First-principles data

- gaseous ZrF3(thf), name: trifluoro(tetrahydrofuran)zirconium: ωB97M-V//ωB97X-D3(BJ) (remark: not checked against measurements) adiabatic ionization energy 5.49 eV
- gaseous Mo(tBu)F4, name: (tert-butyl)tetrafluoromolybdenum: ωB97M-V//ωB97X-D3(BJ) (remark: not checked against measurements) adiabatic ionization energy (AIE) with the cation as a loose complex of fragments 7.87 eV
- gaseous CF3OCH3, name: methyl trifluoromethyl ether: r²SCAN-D4//ωB97X-D3(BJ) adiabatic ionization energy 11.03 eV
- gaseous InMe(NH2)2, name: diamido(methyl)indium: B2GP-PLYP-D3(BJ)//ωB97X-D3(BJ) (remark: not checked against measurements; a structure keeps a stray imaginary mode) adiabatic ionization energy 8.13 eV